{"compound": "weberite-type Ag2Te2O7", "method": "HSE06 with spin–orbit coupling", "undoped Seebeck coefficient with scattering by density of states (600 K) [μV/K]": -528, "undoped Seebeck coefficient with scattering by density of states (900 K) [μV/K]": -352}
{"compound": "half-Heusler RhThSb", "system": "conduction electrons", "method": "r²SCAN with spin–orbit coupling", "remark": "The undoped crystal's own electrons and holes change the coefficient by 10 μV/K or more up to 10¹⁹ per cm³ at 900 K, and the second set's often at heavier doping and lower temperature too. Those values hang on the gap, and on giving electrons and holes the same relaxation time. HSE06 gives these bands a gap of 1.15 eV", "Seebeck coefficient at 600 K (doping 1e+18 per cm³) [μV/K]": -646, "Seebeck coefficient at 600 K (doping 1e+19 per cm³) [μV/K]": -449, "Seebeck coefficient at 600 K (doping 1e+20 per cm³) [μV/K]": -257, "Seebeck coefficient at 600 K (doping 1e+21 per cm³) [μV/K]": -102}
{"compound": "hexagonal potassium tin arsenide (KSnAs)", "space_group": "No. 186", "system": "calculated at 600 K", "method": "r²SCAN+rVV10", "cubic forces at classical thermal displacements percent of harmonic": 28, "four phonon percent of heat carrying phonons scattering": 20, "tunnelling percent of conductivity": 6}
{"compound": "orthorhombic PbCrO4B", "space_group": "No. 62", "method": "r²SCAN+U", "rms displacement at 298 K (Pb, a) [Å]": 0.088, "rms displacement at 298 K (Pb, b) [Å]": 0.090, "rms displacement at 298 K (Pb, c) [Å]": 0.073, "rms displacement at 298 K (Cr, a) [Å]": 0.072, "rms displacement at 298 K (Cr, b) [Å]": 0.054, "rms displacement at 298 K (Cr, c) [Å]": 0.064}
{"compound": "orthorhombic copper niobium sulfide (CuNbS3)", "space_group": "No. 62", "method": "r²SCAN with spin–orbit coupling", "remark": "The undoped crystal's own electrons and holes change the coefficient by 10 μV/K or more up to 10¹⁹ per cm³ at 600 K and up to 10²⁰ at 900 K, and the second set's often at heavier doping and lower temperature too. Those values hang on the gap, and on giving electrons and holes the same relaxation time. r2SCAN usually makes a gap too narrow. HSE06 gives these bands a gap of 1.01 eV", "undoped conductivity over relaxation time (a, 300 K) [×10¹⁸ per Ω m s]": 0.00041, "undoped conductivity over relaxation time (a, 600 K) [×10¹⁸ per Ω m s]": 0.11, "undoped conductivity over relaxation time (a, 900 K) [×10¹⁸ per Ω m s]": 0.78, "undoped conductivity over relaxation time (b, 300 K) [×10¹⁸ per Ω m s]": 0.00035, "undoped conductivity over relaxation time (b, 600 K) [×10¹⁸ per Ω m s]": 0.14, "undoped conductivity over relaxation time (b, 900 K) [×10¹⁸ per Ω m s]": 1.3}
{"compound": "monoclinic silicon monoarsenide", "space_group": "No. 12", "system": "hole-type charge carriers", "method": "r²SCAN with spin–orbit coupling", "remark": "The undoped crystal's own electrons and holes change the coefficient by 10 μV/K or more up to 10¹⁸ per cm³ at 900 K, and the second set's often at heavier doping and lower temperature too. Those values hang on the gap, and on giving electrons and holes the same relaxation time. r2SCAN usually makes a gap too narrow. HSE06 gives these bands a gap of 1.51 eV", "Seebeck coefficient at 900 K (doping 1e+18 per cm³) [μV/K]": 611, "Seebeck coefficient at 900 K (doping 1e+19 per cm³) [μV/K]": 432, "Seebeck coefficient at 900 K (doping 1e+20 per cm³) [μV/K]": 233, "Seebeck coefficient at 900 K (doping 1e+21 per cm³) [μV/K]": 59}
{"compound": "hexagonal cesium vanadium bromide (CsVBr3)", "space_group": "No. 194", "method": "r²SCAN+U+rVV10", "remark": "without LO-TO splitting", "top optical phonon [cm-1]": 252}
{"compound": "monoclinic yttrium vanadium fluoride (YVF5)", "space_group": "No. 15", "method": "r²SCAN+U and HSE06", "electronic permittivity": 2.18, "ionic permittivity": 3.76, "refractive index": 1.48, "birefringence": 0.035, "reflectance below the gap": 0.037, "electronic polarisability [Å³ per formula unit]": 7.11}
{"compound": "tetragonal FeSb2O6", "space_group": "No. 136", "method": "DFT-PBEsol", "electron phonon coupling lambda (carriers by spin, minority)": 0.33, "transport electron phonon coupling (carriers by spin, minority)": 0.45}
{"compound": "scheelite-type YVO4", "space_group": "I41/a", "system": "holes", "method": "HSE06 with spin–orbit coupling", "Seebeck coefficient at 900 K (doping 1e+18 per cm³) [μV/K]": 856, "Seebeck coefficient at 900 K (doping 1e+19 per cm³) [μV/K]": 657, "Seebeck coefficient at 900 K (doping 1e+20 per cm³) [μV/K]": 459, "Seebeck coefficient at 900 K (doping 1e+21 per cm³) [μV/K]": 262}
{"compound": "cristobalite-type BAsO4", "space_group": "I-4", "system": "holes", "method": "r²SCAN with spin–orbit coupling", "Seebeck coefficient at 900 K (doping 1e+18 per cm³) [μV/K]": 899, "Seebeck coefficient at 900 K (doping 1e+19 per cm³) [μV/K]": 701, "Seebeck coefficient at 900 K (doping 1e+20 per cm³) [μV/K]": 502, "Seebeck coefficient at 900 K (doping 1e+21 per cm³) [μV/K]": 305}
{"compound": "trigonal AlBaGeH", "space_group": "No. 156", "method": "DFT (r2SCAN)", "mean on site force constant (Ba) [N/m]": 78, "mean on site force constant (Al) [N/m]": 139, "mean on site force constant (Ge) [N/m]": 111, "mean on site force constant (H) [N/m]": 65}